Calculated properties

crystal & space group & system & functional & result \\
\hline
Be12Ir3La2Nb & P6/mmm & - & r2SCAN & net moment 0.00 μB/atom \\
BaGa3AlThN6 & P1 & (010) surface & PBEsol & surface energy 1.22 J/m2 \\
Fe3O5 & Cmcm & - & r2SCAN & bulk modulus 172 GPa \\
purple plague (AuAl2) & Fm-3m & (111) surface & r2SCAN & work function 4.51 eV \\
MnS & P63/mmc & (11-20) surface & r2SCAN+U & surface energy 0.67 J/m2 \\
Be5PtTe6 & P-4m2 & - & HSE06 & calculated least direct gap 2.19 eV \\
HfO6Sr2Ta & P2_1/c & start: r²SCAN & G0W0@r2SCAN & quasiparticle weight Z at the Fermi level by G0W0 from r2SCAN 0.61; narrowing of the bands at the Fermi level by G0W0 from r2SCAN 7 %; occupied bandwidth by G0W0 from r2SCAN 0.71 eV \\
AsCdGaS & R3m & wavelength: 530, thickness: 600, diameter: 10, bias: 0.5, gap: G0W0, bands: semilocal & a photodiode's simulation (drift-diffusion, with G0W0's gap and AMSET on r2SCAN's bands) & photodiode bandwidth 90.95 GHz; quantum efficiency at 530 nm 97 %; bandwidth-efficiency product 88.58 GHz; saturation current density 13542.1 A/cm² \\